VNi₂Al₃ (110) surface (P4/mmm), 7.8 Å thick by r²SCAN -> nearest-neighbor distance averaged over all atoms 2.443 Å, extent of the slab's atomic coordinates along the surface normal 6.184 Å, shortest interatomic distance 2.371 Å